Q: What does rev-vdW-DF2 give for the band of the C-H stretch of CH3 bonded to N (the lower in wavenumber of 2 such; 2 modes per cell) at the reacting site before the step NMe2* → NMe* + CH3* (earlier: NMe2 is adsorbed alone) on bare Ru(0001) (1.0 nm² cell) (remark: such values missed their lab check in r2SCAN+rVV10)?
A: The intensity-weighted average harmonic wavenumber is 2708 cm⁻¹.